Computed values

Mg2Cd2STe3 in Cm / WC / E_form -0.66 eV atom⁻¹
Cu2HgSnSeTe3 in Cm / MACE-MPA-0 (machine-learned potential) / E_form -0.21 eV atom⁻¹
HfZn2 in P6/mmm / PET-MAD-S 1.6 (machine-learned potential) / E_form -0.29 eV atom⁻¹
Zn3Ga3Sb2AsS3 in Cm / r²SCAN / E_form -0.55 eV atom⁻¹
RuCuAl in Cmcm / LDA / E_form -0.15 eV atom⁻¹
BeGePAs in I2_12_12_1 / TPSS (remark: doubtful: it includes the strain energy of another functional's geometry) / E_form -0.24 eV atom⁻¹
TaNb3BC3 in Cm / HSE / E_form -0.26 eV atom⁻¹
Cu3BiSe4 in I-42m / BEEF-vdW / E_form -0.18 eV atom⁻¹
Ba3La4O9 in R3 / AM05 (remark: doubtful: it includes the strain energy of another functional's geometry) / E_form -3.20 eV atom⁻¹
Ti3MoAl4 in C2/m / HSE / E_form -0.41 eV atom⁻¹
SrBiPO6 in P312 / MACE-MPA-0 (machine-learned potential) / E_form -1.96 eV atom⁻¹
ordered Ba0.8Ca0.2Te in R-3m / PET-OMat-S (machine-learned potential) / E_form -1.75 eV atom⁻¹
HfSnGe2O8 in I-4 / GGA-PBEsol / E_form -2.15 eV atom⁻¹
TaMoRu3Pt3 in P-6m2 / BLYP (remark: doubtful: it includes the strain energy of another functional's geometry) / E_form -0.27 eV atom⁻¹
TaCoRh2 in P4/mmm / RPA@PBEsol (remark: doubtful: it includes the strain energy of another functional's geometry) / E_form -0.45 eV atom⁻¹
LiAg2Al3O6 in C2/m / MACE-MPA-0 (machine-learned potential) / E_form -2.25 eV atom⁻¹